Nb$_5$Ir$_4$Au (P4/mmm) was studied in DFT-r2SCAN, where its principal EFG component V$_{zz}$ at the Au site equals -20.0 ×10²¹ V/m², its asymmetry parameter η of the Au EFG tensor equals 0.00, its magnitude of the Au quadrupole coupling constant equals 264 MHz and its position of the highest-frequency peak in the gold NQR spectrum equals 132 MHz.
Within DFT-r2SCAN, BaAu4Ga4 (P42/nmc) is found to have a magnitude of the Au quadrupole coupling constant of 138 MHz and a position of the highest-frequency peak in the gold NQR spectrum of 69.2 MHz.